Q: What does r2SCAN+rVV10 give for NpHTeI (R3m)?
A: The distance between the nearest neptunium and hydrogen atoms is 2.30 Å, the distance between the nearest neptunium and tellurium atoms is 3.09 Å and the distance between the nearest hydrogen and iodine atoms is 3.13 Å.

Q: What does DFT-r2SCAN give for Zr4TaZn3 (P4/mmm)?
A: The distance between the nearest zirconium and zinc atoms is 2.88 Å and the distance between the nearest zirconium and tantalum atoms is 2.97 Å.

Task: estimate the DFT-r2SCAN result for In<sub>3</sub>AsS<sub>2</sub> (Immm).
Answer: distance between the nearest indium and sulfur atoms 2.75 Å and distance between the nearest indium and arsenic atoms 2.81 Å

Q: What does DFT-r2SCAN give for Rb3Ca2CdF9 (P-3m1)?
A: The distance between the nearest cadmium and fluorine atoms is 2.21 Å, the distance between the nearest calcium and fluorine atoms is 2.22 Å and the distance between the nearest rubidium and fluorine atoms is 3.11 Å.

Q: What does r2SCAN+rVV10 give for C<sub>11</sub>H<sub>10</sub>N<sub>4</sub>O<sub>3</sub> (P-1)?
A: The distance between the nearest hydrogen and nitrogen atoms is 1.02 Å, the distance between the nearest carbon and hydrogen atoms is 1.08 Å, the distance between the nearest carbon and oxygen atoms is 1.24 Å, the distance between the nearest carbon and nitrogen atoms is 1.33 Å and the nearest-neighbour C–C distance is 1.38 Å.

Q: What does r2SCAN+U give for Mn<sub>3</sub>Mg<sub>2</sub>La<sub>5</sub>O<sub>15</sub> (P-1)?
A: The distance between the nearest manganese and oxygen atoms is 1.90 Å, the distance between the nearest magnesium and oxygen atoms is 2.03 Å and the distance between the nearest lanthanum and oxygen atoms is 2.42 Å.

Q: What does DFT-r2SCAN give for AlMoVTi (F-43m)?
A: The distance between the nearest titanium and aluminum atoms is 2.70 Å, the distance between the nearest titanium and molybdenum atoms is 2.70 Å and the distance between the nearest vanadium and molybdenum atoms is 2.70 Å.

Q: What does r2SCAN+rVV10 give for AlLiFr<sub>2</sub>As<sub>2</sub> (Ibam)?
A: The distance between the nearest aluminum and arsenic atoms is 2.52 Å, the distance between the nearest lithium and arsenic atoms is 2.75 Å and the distance between the nearest francium and arsenic atoms is 3.61 Å.